Computed values

Within r²SCAN, ordered Mg0.5Cd0.5Ag in Fm-3m, cubic is found to have a modulus of elasticity in shear of 25 GPa and a Young's modulus E of 69 GPa. Within r²SCAN, Ca2Au3In4Si2 in Cmmm, orthorhombic is found to have a modulus of elasticity in shear of 27 GPa and a Young's modulus E of 71 GPa. Ba8Bi4O3 in C2, monoclinic was studied in r²SCAN+rVV10, where its modulus of elasticity in shear equals 11 GPa and its Young's modulus E equals 28 GPa. Pd3AgBi in P2_1/m, monoclinic was studied in r²SCAN+rVV10, where its modulus of elasticity in shear equals 30 GPa and its Young's modulus E equals 84 GPa. ordered Sn0.25Ge0.75 in P-4m2, tetragonal was studied in r²SCAN+rVV10, where its modulus of elasticity in shear equals 42 GPa and its Young's modulus E equals 104 GPa. Within r²SCAN+rVV10, InSnSb in P3m1 is found to have a modulus of elasticity in shear of 24 GPa and a Young's modulus E of 62 GPa. Within LDA, chalcopyrite CuAlS2 in I-42d is found to have a modulus of elasticity in shear of 39 GPa and a Young's modulus E of 103 GPa. CdBeS2 in I-42d was studied in r²SCAN+rVV10, where its modulus of elasticity in shear equals 35 GPa and its Young's modulus E equals 91 GPa. La3FeO6 in Cmc21 was studied in r²SCAN+U+rVV10, where its modulus of elasticity in shear equals 47 GPa and its Young's modulus E equals 126 GPa. Pb2Ga2S5 in Pbca, orthorhombic was studied in r²SCAN+rVV10, where its modulus of elasticity in shear equals 26 GPa and its Young's modulus E equals 65 GPa. AgAl4 in R-3m was studied in r²SCAN, where its modulus of elasticity in shear equals 43 GPa and its Young's modulus E equals 112 GPa. pyrochlore praseodymium stannate was studied in r²SCAN, where its modulus of elasticity in shear equals 92 GPa and its Young's modulus E equals 236 GPa. Zr2TaGe2 in P4/mbm was studied in r²SCAN, where its modulus of elasticity in shear equals 101 GPa and its Young's modulus E equals 248 GPa. Within r²SCAN, Zr3Tc2Pd in P-3m1 is found to have a modulus of elasticity in shear of 67 GPa and a Young's modulus E of 179 GPa. Y4In4O11 in P1, triclinic was studied in r²SCAN, where its modulus of elasticity in shear equals 59 GPa and its Young's modulus E equals 155 GPa. Within r²SCAN, YTiSbO6 in P312, trigonal is found to have a modulus of elasticity in shear of 75 GPa and a Young's modulus E of 195 GPa. Within r²SCAN, Al2SnO4 in Ama2, orthorhombic is found to have a modulus of elasticity in shear of 35 GPa and a Young's modulus E of 90 GPa. Within r²SCAN, K4Ta3NbO12 in R-3m is found to have a modulus of elasticity in shear of 132 GPa and a Young's modulus E of 327 GPa. Hf2SnN MAX phase in P63/mmc was studied in LDA, where its modulus of elasticity in shear equals 89 GPa and its Young's modulus E equals 228 GPa. Within r²SCAN+U, Ba2VO4 in P2_1/c, monoclinic is found to have a modulus of elasticity in shear of 33 GPa and a Young's modulus E of 85 GPa. Within r²SCAN, potassium beryllium phosphate in Pna2_1, orthorhombic is found to have a modulus of elasticity in shear of 40 GPa and a Young's modulus E of 98 GPa. SrScO(BO3) in Pnma, orthorhombic was studied in r²SCAN, where its modulus of elasticity in shear equals 46 GPa and its Young's modulus E equals 123 GPa. Ca2PrRh in Pnma, orthorhombic was studied in r²SCAN, where its modulus of elasticity in shear equals 18 GPa and its Young's modulus E equals 46 GPa. orthorhombic thulium cobaltite was studied in r²SCAN+rVV10, where its modulus of elasticity in shear equals 117 GPa and its Young's modulus E equals 301 GPa.